The complex formed by substitutional Be on the Al site and an interstitial H atom in aluminum nitride (charge -1, spin 1/2, about Cs symmetry, nucleus: Al with 4 N at 1.87 to 1.91 Å, 3.86 Å from the atom with the most spin, mean of 2 alike) was studied in PBEsol on HSE06 geometries (remark: this charge is never the stable one; the isotropic part lacks core polarization), where its isotropic component of the aluminum-27 hyperfine interaction equals 50.4 MHz and its ²⁷Al anisotropic hyperfine constant b (A∥ = a + 2b) equals 3.71 MHz.
Within PBEsol on HSE06 geometries, the complex formed by substitutional Ge on the Al site and substitutional Y on the Al site in alpha-aluminum oxide (charge 0, spin 1/2, about C3 symmetry, nucleus: Al with 6 O at 1.83 to 2.00 Å, 3.6 Å from the atom with the most spin, mean of 3 alike) (remark: this charge is never the stable one; the isotropic part lacks core polarization) is found to have an isotropic component of the aluminum-27 hyperfine interaction of 10.1 MHz and a ²⁷Al anisotropic hyperfine constant b (A∥ = a + 2b) of 0.73 MHz.